Calculated properties

compound	symmetry	system	functional	remark	result	measured
HfZr2TiSi6Se2	Amm2	-	r2SCAN meta-GGA	-	shear modulus 76 GPa; Young's modulus 180 GPa	-
Sc12Co6In	Im-3	-	r2SCAN meta-GGA	-	magnetic moment 0.05 μB/atom	-
Hf15Pb6C10	P-3m1	-	r2SCAN meta-GGA	-	magnetic moment 0.00 μB/atom	-
NiCr2Si2O8	P21/c	-	r2SCAN+U	-	volume 10.4 Å³/atom	-
pyrochlore Y2Ti2O7	-	-	HSE06 hybrid DFT	-	formation energy -3.50 eV/atom	formation enthalpy -3874 kJ/mol (298 K)
(310)-oriented SrTaO3 surface	I4/mcm	-	r2SCAN meta-GGA	perhaps lowered by a distortion	surface energy 1.19 J/m2	-
YPd5Hg2	I4/mmm	(114) surface	DFT-LDA	-	work function 4.66 eV	-
TlI3	Cmcm	-	r2SCAN+rVV10	-	formation energy -0.33 eV/atom	-
Ba7Hf4O13(O2)2	P2_1/c	-	r2SCAN+rVV10	-	magnetic moment 0.00 μB/atom	-
TlCu2Te2	I4/mmm	-	r2SCAN+rVV10	-	shear modulus 16 GPa; Young's modulus 42 GPa	-
ZrVGe	P4/nmm	-	r2SCAN meta-GGA	-	formation energy -0.76 eV/atom	-
La2Th	I4/mmm	-	r2SCAN+rVV10	metallic, and in good metals electrons carry most of the heat	Debye mean of the sound speeds 1.79 km/s; highest sound speed in any direction 3.09 km/s; lowest sound speed in any direction 1.38 km/s; acoustic impedance of a polycrystal 22.8 MRayl; least lattice thermal conductivity at 300 K by Cahill's model 0.31 W/(m K)	-
kesterite Ag2ZnSiS4	-	-	r2SCAN+rVV10	-	volume 20.5 Å³/atom	-
GeSi4	I41/a	-	r2SCAN meta-GGA	-	magnetic moment 0.00 μB/atom	-
SrNdGaO4	Pnma	-	HSE06 hybrid DFT	4f levels left out	calculated least direct gap 4.88 eV; calculated band gap with spin-orbit coupling 4.87 eV	-
Li2Sc2Hf3N6	R-3m	-	r2SCAN meta-GGA	-	volume 10.8 Å³/atom	-
VAsO4	Cmcm	-	HSE06 hybrid DFT	-	volume 11.6 Å³/atom	-
Li2Sn2TeSe2	R-3m	-	r2SCAN+rVV10	-	shear modulus 25 GPa; Young's modulus 63 GPa	-
Li3Hf9Ni3Pd5PtAl3Sn6	Cm	-	r2SCAN meta-GGA	-	density 10.09 g/cm³	-
Rb2Na4Ba6Sr3Te12	R3	-	vdW-DF-cx	-	volume 37.8 Å³/atom	-
Al8NbMo3N16H8	Pmm2	-	r2SCAN meta-GGA	-	largest atomic moment 0.24 μB; magnetisation 0.00 T; size of the spin polarisation at Fermi level 0.00 %; lead of parallel spins over the best other order -15 meV per magnetic atom	-
BaTi3Sb4	Fmmm	-	r2SCAN+rVV10	-	volume 24.5 Å³/atom	-
Li2HfO3	C2/c	-	r2SCAN meta-GGA	-	formation energy -3.01 eV/atom	formation enthalpy -1774 kJ/mol (monoclinic, 298 K)
SnP2S6	R3	(0001) surface	DD-RSH-CAM, as a correction to r2SCAN+rVV10	-	ionisation energy by DD-RSH-CAM 7.05 eV; electron affinity by DD-RSH-CAM 4.37 eV	-